{"compound": "amorphous oxide of In and Ga in the atomic ratio 2:1", "system": "O atom (bonded to 4 In; 3.74 Å from the defect) at interstitial H (charge -1; as a hydroxyl; nearest metals In at 2.5 Å, In at 2.6 Å, In at 2.7 Å, Ga at 2.8 Å and Ga at 3.1 Å)", "method": "HSE06 on r2SCAN geometries", "remark": "such values missed their lab check; a learned potential made the glass; metals trap two of the electrons, and in HSE06 such forms are almost never as stable as charge +1; includes a lasting rearrangement of the glass", "electric quadrupole coupling constant C_Q of the O-17 nucleus [MHz]": 1.64}
{"compound": "amorphous InGaZnO_x (In/Ga/Zn molar ratio 2/1/3)", "system": "O atom (bonded to 2 In and 2 Zn; 2.79 Å from the defect) at an O vacancy with one H 3.7 Å away (charge +1; as H on metal; the missing O was bonded to 3 In and 2 Zn; the metals nearest to the vacant site are Zn at 2.2 Å, In at 2.2 Å, In at 2.3 Å, In at 2.5 Å and Zn at 2.5 Å)", "method": "r²SCAN", "remark": "such values missed their lab check; a learned potential made the glass", "electric quadrupole coupling constant C_Q of the O-17 nucleus [MHz]": -3.27, "quadrupolar asymmetry parameter η_Q": 0.84}
{"compound": "amorphous InGaZnO_x (In/Ga/Zn molar ratio 2/1/1)", "system": "O atom (bonded to 2 In and 2 Ga; 3.08 Å from the defect) at an O vacancy (charge 0; the missing O was bonded to 1 In, 2 Ga and 1 Zn; nearest metals Ga at 1.6 Å, Ga at 1.6 Å, In at 2.2 Å, Zn at 2.4 Å and In at 3.7 Å)", "method": "HSE06 on r2SCAN geometries", "remark": "such values missed their lab check; a learned potential made the glass", "electric quadrupole coupling constant C_Q of the O-17 nucleus [MHz]": -3.12}
{"compound": "amorphous Ga-Zn oxide (Ga:Zn = 1:1)", "system": "O atom (bonded to 1 Ga and 2 Zn at 1.82 to 1.94 Å), defect-free, quenched sample 3", "method": "r2SCAN with semicore states", "remark": "such values missed their lab check; a learned potential made the glass", "electric quadrupole coupling constant C_Q of the O-17 nucleus [MHz]": 4.48}
{"compound": "amorphous InGaZnO_x (In/Ga/Zn molar ratio 1/3/2)", "system": "O atom (bonded to 2 Ga and 1 Zn; 3.91 Å from the defect) at interstitial H (charge -1; as a hydroxyl; nearest metals Ga at 2.5 Å, Zn at 2.5 Å, Zn at 2.6 Å, Ga at 2.7 Å and In at 2.9 Å)", "method": "LAK on r2SCAN geometries", "remark": "such values missed their lab check; a learned potential made the glass; metals trap two of the electrons, and in HSE06 such forms are almost never as stable as charge +1; includes a lasting rearrangement of the glass", "electric quadrupole coupling constant C_Q of the O-17 nucleus [MHz]": 4.32}
{"compound": "amorphous InGaZnO_x (In/Ga/Zn molar ratio 4/2/3)", "system": "O atom (bonded to 4 In; 3.74 Å from the defect) at an O vacancy with one H 3.4 Å away (charge -1; as H on metal; the missing O was bonded to 1 In, 1 Ga and 2 Zn; the metals nearest to the vacant site are In at 1.4 Å, In at 2.1 Å, In at 2.1 Å, Zn at 3.0 Å and Ga at 3.4 Å)", "method": "HSE06 on r2SCAN geometries", "remark": "such values missed their lab check; a learned potential made the glass; metals trap two of the electrons, and in HSE06 such forms are almost never as stable as charge +1", "electric quadrupole coupling constant C_Q of the O-17 nucleus [MHz]": -1.85}
{"compound": "In₂O₃ in the amorphous state", "system": "O atom (bonded to 3 In at 2.05 to 2.11 Å), quenched sample no. 5, free of defects", "method": "LAK on r2SCAN geometries", "remark": "such values missed their lab check; a learned potential made the glass", "electric quadrupole coupling constant C_Q of the O-17 nucleus [MHz]": 5.00}
{"compound": "amorphous oxide of In and Ga in the atomic ratio 1:1", "system": "O atom (bonded to 2 In and 1 Ga; 3.91 Å from the defect) at interstitial H (charge -1; as a hydroxyl; nearest metals In at 2.4 Å, Ga at 2.6 Å, In at 2.8 Å, Ga at 3.1 Å and Ga at 3.3 Å)", "method": "r²SCAN", "remark": "such values missed their lab check; a learned potential made the glass; metals trap two of the electrons, and in HSE06 such forms are almost never as stable as charge +1", "electric quadrupole coupling constant C_Q of the O-17 nucleus [MHz]": 5.65, "quadrupolar asymmetry parameter η_Q": 0.34}
{"compound": "amorphous In-Ga oxide (In:Ga = 1:2)", "system": "O atom (bonded to 1 In and 2 Ga; 3.76 Å from the defect) at an O vacancy (charge 0; the missing O was bonded to 2 In and 1 Ga; nearest metals Ga at 1.6 Å, In at 1.7 Å, In at 2.7 Å, In at 2.9 Å and Ga at 3.4 Å)", "method": "HSE06 on r2SCAN geometries", "remark": "such values missed their lab check; a learned potential made the glass", "electric quadrupole coupling constant C_Q of the O-17 nucleus [MHz]": 5.50}
{"compound": "amorphous In-Zn oxide (In:Zn = 2:1)", "system": "O atom (bonded to 4 In; 3.15 Å from the defect) at interstitial H (charge -1; as H on metal; nearest metals In at 1.8 Å, In at 2.0 Å, Zn at 2.9 Å, Zn at 3.1 Å and In at 3.4 Å)", "method": "r²SCAN", "remark": "such values missed their lab check; a learned potential made the glass; usually not the lowest form at this charge", "electric quadrupole coupling constant C_Q of the O-17 nucleus [MHz]": 1.58, "quadrupolar asymmetry parameter η_Q": 0.63}
{"compound": "amorphous oxide of In and Ga in the atomic ratio 3:1", "system": "O atom (neighbours Ga at 1.88 Å (which has 6 O), In at 2.20 Å (5 O), In at 2.25 Å (6 O), In at 2.26 Å (6 O); 2.52 Å from the defect) at interstitial H (charge -1; as H on metal; nearest metals In at 1.8 Å, In at 1.9 Å, In at 3.0 Å, In at 3.1 Å and In at 3.1 Å)", "method": "LAK on r2SCAN geometries", "remark": "such values missed their lab check; a learned potential made the glass; usually not the lowest form at this charge", "electric quadrupole coupling constant C_Q of the O-17 nucleus [MHz]": -2.89, "quadrupolar asymmetry parameter η_Q": 0.69}
{"compound": "amorphous oxide of Ga and Zn in the atomic ratio 2:1", "system": "O atom (bonded to 3 Ga; 2.97 Å from the defect) at an O vacancy holding one H (charge -1; as H on metal; the missing O was bonded to 2 Ga and 1 Zn; nearest metals Ga at 1.8 Å, Ga at 1.9 Å, Ga at 3.1 Å, Ga at 3.1 Å and Zn at 3.3 Å)", "method": "HSE06 on r2SCAN geometries", "remark": "such values missed their lab check; a learned potential made the glass; metals trap two of the electrons", "electric quadrupole coupling constant C_Q of the O-17 nucleus [MHz]": -4.42}
{"compound": "low-density non-crystalline InGaZnO₄ (mass density 5.24 g/cm³)", "system": "O atom (bonded to 2 In and 1 Ga; 1.76 Å from the defect) at interstitial H (charge +1; as a hydroxyl; nearest metals Zn at 2.4 Å, Zn at 2.4 Å, Zn at 2.7 Å, In at 2.8 Å and Ga at 2.9 Å)", "method": "r²SCAN", "remark": "such values missed their lab check; a learned potential made the glass; includes a lasting rearrangement of the glass", "electric quadrupole coupling constant C_Q of the O-17 nucleus [MHz]": -3.34, "quadrupolar asymmetry parameter η_Q": 0.75}
{"compound": "amorphous In-Ga-Zn oxide (In:Ga:Zn = 10:1:1)", "system": "O atom (bonded to 3 In; 2.76 Å from the defect) at interstitial H (charge +1; as a hydroxyl; nearest metals In at 2.7 Å, In at 2.7 Å, In at 2.7 Å, In at 3.2 Å and In at 3.2 Å)", "method": "HSE06 on r2SCAN geometries", "remark": "such values missed their lab check; a learned potential made the glass; the structure isn't a minimum in HSE06", "electric quadrupole coupling constant C_Q of the O-17 nucleus [MHz]": 4.79}
{"compound": "amorphous InGaZnO_x (In/Ga/Zn molar ratio 2/1/2)", "system": "O atom (bonded to 2 In and 1 Zn; 3.10 Å from the defect) at an O vacancy (charge +2; the missing O was bonded to 1 In, 1 Ga and 1 Zn; nearest metals Zn at 2.7 Å, Zn at 2.7 Å, Ga at 2.8 Å, In at 3.1 Å and Ga at 3.6 Å)", "method": "r²SCAN", "remark": "such values missed their lab check; a learned potential made the glass; includes a lasting rearrangement of the glass", "electric quadrupole coupling constant C_Q of the O-17 nucleus [MHz]": 4.60, "quadrupolar asymmetry parameter η_Q": 0.08}
{"compound": "amorphous InGaZnO_x (In/Ga/Zn molar ratio 2/3/1)", "system": "O atom (bonded to 2 In and 1 Ga; to 3 In without the defect; 2.18 Å from the defect) at an O vacancy (charge +2; the missing O was bonded to 1 In, 1 Ga and 1 Zn; nearest metals Zn at 1.7 Å, Ga at 1.9 Å, In at 2.3 Å, Ga at 3.5 Å and Ga at 3.8 Å)", "method": "HSE06 on r2SCAN geometries", "remark": "such values missed their lab check; a learned potential made the glass", "electric quadrupole coupling constant C_Q of the O-17 nucleus [MHz]": 4.04}
{"compound": "amorphous oxide of In and Zn in the atomic ratio 1:5", "system": "O atom (bonded to 4 Zn at 1.94 to 2.02 Å) (the higher in coupling of 2 such), quenched sample no. 4, free of defects", "method": "r2SCAN with semicore states", "remark": "such values missed their lab check; a learned potential made the glass", "electric quadrupole coupling constant C_Q of the O-17 nucleus [MHz]": 1.34}
{"compound": "amorphous InGaZnO_x (In/Ga/Zn molar ratio 1/2/1)", "system": "O atom (bonded to 2 Ga and 1 Zn; 3.68 Å from the defect) at an O vacancy (charge 0; the missing O was bonded to 1 In, 1 Ga and 1 Zn; nearest metals Ga at 1.6 Å, Zn at 1.8 Å, In at 2.5 Å, Zn at 3.2 Å and Ga at 3.3 Å)", "method": "HSE06 on r2SCAN geometries", "remark": "such values missed their lab check; a learned potential made the glass", "electric quadrupole coupling constant C_Q of the O-17 nucleus [MHz]": 5.87}
{"compound": "amorphous InGaZnO_x (In/Ga/Zn molar ratio 3/2/1)", "system": "O atom (bonded to 1 In, 2 Ga and 1 Zn; 3.86 Å from the defect) at interstitial H (charge -1; as H on metal; nearest metals Ga at 1.7 Å, Ga at 1.9 Å, Ga at 2.8 Å, Ga at 2.9 Å and In at 3.3 Å)", "method": "HSE06 on r2SCAN geometries", "remark": "such values missed their lab check; a learned potential made the glass; usually not the lowest form at this charge", "electric quadrupole coupling constant C_Q of the O-17 nucleus [MHz]": -2.87}
{"compound": "Ga₂O₃ in the amorphous state", "system": "O atom (bonded to 3 Ga; 3.43 Å from the defect) at interstitial H (charge -1; as H on metal; nearest metals Ga at 1.5 Å, Ga at 2.5 Å, Ga at 2.8 Å, Ga at 3.2 Å and Ga at 3.4 Å)", "method": "HSE06 on r2SCAN geometries", "remark": "such values missed their lab check; a learned potential made the glass; usually not the lowest form at this charge", "electric quadrupole coupling constant C_Q of the O-17 nucleus [MHz]": 5.50}
{"compound": "amorphous oxide of In and Zn in the atomic ratio 5:1", "system": "O atom (bonded to 3 In; 2.97 Å from the defect) at an O vacancy (charge 0; the missing O was bonded to 3 In; nearest metals In at 1.7 Å, In at 1.8 Å, In at 2.1 Å, In at 3.5 Å and In at 3.8 Å)", "method": "r²SCAN", "remark": "such values missed their lab check; a learned potential made the glass; it may ionize in a larger cell", "electric quadrupole coupling constant C_Q of the O-17 nucleus [MHz]": 5.49, "quadrupolar asymmetry parameter η_Q": 0.47}
{"compound": "amorphous In-Ga-Zn oxide (In:Ga:Zn = 1:1:4)", "system": "O atom (bonded to 1 In and 3 Zn; to 2 In and 2 Zn without the defect; 3.55 Å from the defect) at interstitial H (charge -1; as a hydroxyl; nearest metals Ga at 2.4 Å, Ga at 2.6 Å, Ga at 2.6 Å, Zn at 2.7 Å and Zn at 2.8 Å)", "method": "LAK on r2SCAN geometries", "remark": "such values missed their lab check; a learned potential made the glass; it may ionize in a larger cell; metals trap two of the electrons, and in HSE06 such forms are almost never as stable as charge +1; includes a lasting rearrangement of the glass", "electric quadrupole coupling constant C_Q of the O-17 nucleus [MHz]": -2.14}
{"compound": "amorphous InGaZnO_x (In/Ga/Zn molar ratio 1/4/1)", "system": "O atom (bonded to 1 In and 2 Ga; 2.90 Å from the defect) at interstitial H (charge +1; as a hydroxyl; nearest metals Zn at 2.4 Å, Ga at 2.6 Å, In at 2.7 Å, Ga at 2.9 Å and Ga at 3.3 Å)", "method": "HSE06 on r2SCAN geometries", "remark": "such values missed their lab check; a learned potential made the glass", "electric quadrupole coupling constant C_Q of the O-17 nucleus [MHz]": 5.60}
{"compound": "amorphous oxide of In and Zn in the atomic ratio 1:2", "system": "O atom (bonded to 4 In; 2.54 Å from the defect) at an O vacancy (charge +2; the missing O was bonded to 3 In and 1 Zn; nearest metals In at 2.2 Å, Zn at 2.2 Å, In at 2.5 Å, In at 2.5 Å and Zn at 3.2 Å)", "method": "HSE06 on r2SCAN geometries", "remark": "such values missed their lab check; a learned potential made the glass; includes a lasting rearrangement of the glass; the sign means little, as η is near 1", "electric quadrupole coupling constant C_Q of the O-17 nucleus [MHz]": 1.61}